DFT results

PBEsol run on Al3 As1 P2 (C2/m) finished: mean distance from the Al site to its 4 nearest neighbours = 2.460 Å
r2SCANh run on As1 In4 P1 Sb2 (Pmm2), external pressure of 6 GPa finished: volume = 28.0 Å³ per atom